DFT results

amorphous In-Ga-Zn oxide (In:Ga:Zn = 2:1:1), In atom (bonded to 4 O at 1.99 to 2.09 Å), defect-free, quenched sample 5 / DFT-r2SCAN (remark: such values missed their lab check, which had only other elements; a learned potential made the glass) / ¹¹⁵In quadrupolar coupling constant C_Q -207 MHz / quadrupole asymmetry parameter η 0.67
amorphous InGaZnO4 of low density (5.24 g/cm³), In atom (bonded to 6 O at 2.05 to 2.41 Å), defect-free, quenched sample 3 / LAK on r2SCAN geometries (remark: such values missed their lab check, which had only other elements; a learned potential made the glass) / ¹¹⁵In quadrupolar coupling constant C_Q 236 MHz
amorphous In-Ga oxide (In:Ga = 3:1), In atom (bonded to 5 O at 2.05 to 2.24 Å) (the higher in coupling of 2 such), defect-free, quenched sample 3 / LAK on r2SCAN geometries (remark: such values missed their lab check, which had only other elements; a learned potential made the glass) / ¹¹⁵In quadrupolar coupling constant C_Q 307 MHz
a-In-Ga-O (cation ratio In:Ga = 1:1), In atom (bonded to 6 O; 4.00 Å from the defect) at interstitial H (charge +1; as a hydroxyl; nearest metals In at 2.7 Å, Ga at 2.7 Å, In at 2.7 Å, Ga at 2.8 Å and In at 2.9 Å) / LAK on r2SCAN geometries (remark: such values missed their lab check, which had only other elements; a learned potential made the glass; includes a lasting rearrangement of the glass; the sign means little, as η is near 1) / ¹¹⁵In quadrupolar coupling constant C_Q 153 MHz
amorphous InGaZnO_x (In/Ga/Zn molar ratio 10/1/1), In atom (bonded to 5 O at 2.06 to 2.21 Å) (the 2nd highest in coupling of 3 such), quenched structure 1, no defects / r2SCAN with semicore states (remark: such values missed their lab check, which had only other elements; a learned potential made the glass) / ¹¹⁵In quadrupolar coupling constant C_Q -190 MHz
amorphous InGaZnO_x (In/Ga/Zn molar ratio 4/2/3), In atom (bonded to 6 O at 2.07 to 2.35 Å), quenched structure 1, no defects / LAK on r2SCAN geometries (remark: such values missed their lab check, which had only other elements; a learned potential made the glass) / ¹¹⁵In quadrupolar coupling constant C_Q -286 MHz
amorphous InGaZnO_x (In/Ga/Zn molar ratio 5/1/3), In atom (bonded to 6 O at 2.04 to 2.41 Å) (the higher in coupling of 2 such), quenched structure 4, no defects / HSE06 on r2SCAN geometries (remark: such values missed their lab check, which had only other elements; a learned potential made the glass) / ¹¹⁵In quadrupolar coupling constant C_Q 201 MHz
amorphous In-Ga-Zn oxide (In:Ga:Zn = 3:1:2), In atom (neighbours O at 2.03, 2.14, 2.15, 2.15 and 2.35 Å; nearest metal Zn at 3.01 Å; 2.36 Å from the defect) at an O vacancy (charge +2; the missing O was bonded to 3 In and 1 Zn; nearest metals In at 2.4 Å, In at 2.4 Å, In at 2.4 Å, Zn at 2.9 Å and In at 3.2 Å) / HSE06 on r2SCAN geometries (remark: such values missed their lab check, which had only other elements; a learned potential made the glass) / ¹¹⁵In quadrupolar coupling constant C_Q -341 MHz / quadrupole asymmetry parameter η 0.34
amorphous InGaZnO_x (In/Ga/Zn molar ratio 3/1/1), In atom (bonded to 5 O; 2.54 Å from the defect) at interstitial H (charge -1; as a hydroxyl; nearest metals In at 2.4 Å, In at 2.5 Å, In at 2.9 Å, Ga at 2.9 Å and Ga at 3.3 Å) / HSE06 on r2SCAN geometries (remark: such values missed their lab check, which had only other elements; a learned potential made the glass; metals trap two of the electrons, and in HSE06 such forms are almost never as stable as charge +1) / ¹¹⁵In quadrupolar coupling constant C_Q 423 MHz
amorphous InGaZnO_x (In/Ga/Zn molar ratio 5/1/6), In atom (bonded to 5 O; 3.02 Å from the defect) at interstitial H (charge -1; as a hydroxyl; nearest metals Zn at 2.4 Å, Ga at 2.5 Å, Zn at 2.6 Å, In at 2.8 Å and In at 3.0 Å) / DFT-r2SCAN (remark: such values missed their lab check, which had only other elements; a learned potential made the glass; it may ionize in a larger cell; metals trap two of the electrons, and in HSE06 such forms are almost never as stable as charge +1) / ¹¹⁵In quadrupolar coupling constant C_Q 227 MHz / quadrupole asymmetry parameter η 0.36
amorphous In2O3, In atom (bonded to 6 O at 2.11 to 2.31 Å) (the highest in coupling of 3 such), defect-free, quenched sample 3 / r2SCAN with semicore states (remark: such values missed their lab check, which had only other elements; a learned potential made the glass) / ¹¹⁵In quadrupolar coupling constant C_Q 214 MHz
amorphous In-Zn oxide (In:Zn = 1:1), In atom (bonded to 4 O; to 6 O without the defect; 2.56 Å from the defect) at an O vacancy (charge +2; the missing O was bonded to 3 In and 1 Zn; nearest metals In at 2.1 Å, Zn at 2.5 Å, In at 2.6 Å, In at 2.6 Å and In at 3.5 Å) / LAK on r2SCAN geometries (remark: such values missed their lab check, which had only other elements; a learned potential made the glass; includes a lasting rearrangement of the glass) / ¹¹⁵In quadrupolar coupling constant C_Q -277 MHz
amorphous In-Zn oxide (In:Zn = 1:3), In atom (bonded to 6 O; 2.28 Å from the defect) at an O vacancy holding one H (charge -1; as H on metal; the missing O was bonded to 2 In and 2 Zn; nearest metals Zn at 1.8 Å, In at 2.0 Å, In at 2.3 Å, Zn at 2.4 Å and Zn at 3.3 Å) / DFT-r2SCAN (remark: such values missed their lab check, which had only other elements; a learned potential made the glass; it may ionize in a larger cell; metals trap two of the electrons, and in HSE06 such forms are almost never as stable as charge +1) / ¹¹⁵In quadrupolar coupling constant C_Q 211 MHz / quadrupole asymmetry parameter η 0.81
a-In-Zn-O (cation ratio In:Zn = 1:2), In atom (bonded to 6 O at 2.09 to 2.52 Å), quenched structure 1, no defects / DFT-r2SCAN (remark: such values missed their lab check, which had only other elements; a learned potential made the glass) / ¹¹⁵In quadrupolar coupling constant C_Q 313 MHz / quadrupole asymmetry parameter η 0.44
amorphous InGaZnO_x (In/Ga/Zn molar ratio 2/1/2), In atom (bonded to 6 O at 2.11 to 2.35 Å), quenched structure 4, no defects / r2SCAN with semicore states (remark: such values missed their lab check, which had only other elements; a learned potential made the glass; the sign means little, as η is near 1) / ¹¹⁵In quadrupolar coupling constant C_Q 81 MHz
a-In-Zn-O (cation ratio In:Zn = 2:1), In atom (with a share of the trapped electrons; neighbours O at 2.16, 2.17, 2.31 and 2.36 Å; nearest metal In at 3.04 Å; 2.89 Å from the defect) at interstitial H (charge -1; as a hydroxyl; nearest metals In at 2.3 Å, Zn at 2.3 Å, In at 2.4 Å, In at 2.5 Å and In at 2.9 Å) / DFT-r2SCAN (remark: such values missed their lab check, which had only other elements; a learned potential made the glass; it may ionize in a larger cell; metals trap two of the electrons, and in HSE06 such forms are almost never as stable as charge +1; includes a lasting rearrangement of the glass) / ¹¹⁵In quadrupolar coupling constant C_Q 217 MHz / quadrupole asymmetry parameter η 0.50